| formula | symmetry | theory | result |
|---|---|---|---|
| TiGeO3 | R-3, rhombohedral | r2SCAN | mass per unit volume 3.83 g/cm3; energy relative to the most stable decomposition products 95 meV per atom; atomisation energy per atom 5.86 eV atom⁻¹ |
| MgAl2 | P-62m, hexagonal | r2SCAN | mass per unit volume 2.26 g/cm3; atomisation energy per atom 2.91 eV atom⁻¹; density of states at the Fermi level 0.307 per eV per atom |